DFT results

Calculations on stannite Cu₂HgSiTe₄ (I4̄2m, tetragonal) with r2SCAN50 yield a calculated energy gap of 3.0 eV.
Calculations on BAl₃As₂P₂ (Pm, monoclinic) with SevenNet-0 (machine-learned potential) yield a Debye temperature Θ_D from the average sound velocity of 404.0 K.
Calculations on a 2D sheet of ordered Hf₀.₈Zr₀.₂Se₂ (+3% biaxial strain in its plane) with PBEsol yield an E_vac − E_CBM of 5.0 eV.
With TASK, we obtain for gallium tantalate (Cmmm, orthorhombic) a directionally averaged hole effective mass (harmonic mean) of 1.731 m_0.